Crystal; Space group; measured; Functional; Remark; Energy of formation [eV/atom]
In1 S3 Sn1; C2/m; -; r²SCAN+D3(BJ); -; -0.58
SrPd2Si2; P4/nmm; -; r2SCAN meta-GGA; -; -0.74
S1 Sc2 Se1 Te1; Pm; -; rev-vdW-DF2; -; -1.63
ordered BeAl0.5Ga0.5SiP3; P1; -; MACE-MPA-0 (machine-learned potential); -; -0.40
Zr2CdN; Cmcm; -; MACE-MPA-0 (machine-learned potential); -; -0.98
Ge1 Hf2 O8 Ti1; Cmmm; -; DFT (PBEsol); -; -2.99
Cd1 Cu2 Ge3 Sr2; Amm2; -; OFR2; doubtful: it includes the strain energy of another functional's geometry; -0.36
Al1 Cl1 Se1; Pmmn; -; r2SCAN meta-GGA; doubtful: it includes the strain energy of another functional's geometry; -1.27
Ge3Si4C3; R3m; -; PET-MAD-S 1.6 (machine-learned potential); -; 0.47
Au3 Ni1 Ti4; P4/mmm; -; DFT (PBEsol); -; -0.39
ordered Sc2Se0.25S1.25Te1.5; Pm; -; vdW-DF-cx; doubtful: it includes the strain energy of another functional's geometry; -1.65
Mn2 N1; Pnnm; -; DFT (PBEsol); -; -0.43
Cu1 Mo6 Ti5; Immm; -; BEEF-vdW; doubtful: it includes the strain energy of another functional's geometry; 0.05
ordered SnTaS0.5Se3.5; P3m1; -; PET-OMAD-S (machine-learned potential); doubtful: it includes the strain energy of another functional's geometry; -0.55
AsS2; P63/mmc; -; PET-OMat-S (machine-learned potential); doubtful: it includes the strain energy of another functional's geometry; 0.34
Mg7P3; P63mc; -; r²SCAN+SOC; doubtful: it includes the strain energy of another functional's geometry; -0.41
YAu; Cmcm; -; PET-OMat-S (machine-learned potential); -; -0.92
Eu1 Ni5; P6/mmm; -; DFT (PBEsol); -; -0.18
Ce2 Li2 O2 S1 Te1; Imma; -; MACE-MPA-0 (machine-learned potential); -; -2.30
NiAs-type ZrTe; -; -; vdW-DF-cx; -; -0.88
Mn2Co4Pd; R3m; -; MACE-MPA-0 (machine-learned potential); -; 0.11
SnSTe; P2/m; -; HSE06 hybrid DFT; doubtful: it includes the strain energy of another functional's geometry; -0.22
MgAl2O4; Cmcm; MgAl2O4 (Fd-3m): formation enthalpy = -2299.9 kJ/mol (298 K); SevenNet-l3i5+D3(BJ) (machine-learned potential); -; -2.99
Nb3 Pb2; P4/mbm; -; r2SCAN meta-GGA; -; 0.43
InPd4BiSb2; P1; -; BEEF-vdW; doubtful: it includes the strain energy of another functional's geometry; -0.36
As2 O6 Te1; Aea2; -; DFT-LDA; doubtful: it includes the strain energy of another functional's geometry; -1.30
Co1 Mo1 W2; R-3m; -; BEEF-vdW; doubtful: it includes the strain energy of another functional's geometry; 0.38
Fe1 Mn1; Pmma; -; DFT (PBEsol); -; -0.08
ScPt6Zn; P4/mmm; -; DFT (PBEsol); -; -0.71
Ba5 Bi4; Cmce; -; DFT (PBEsol); -; -0.98
K2NiF4-type Ca2SiO4; I4/mmm; Ca2SiO4 (monoclinic, P21/c): formation enthalpy = -2255.2 kJ/mol (298 K); TM; -; -3.07
Cu1 Fe2 Rh5; I4/mmm; -; DFT (PBEsol); -; 0.01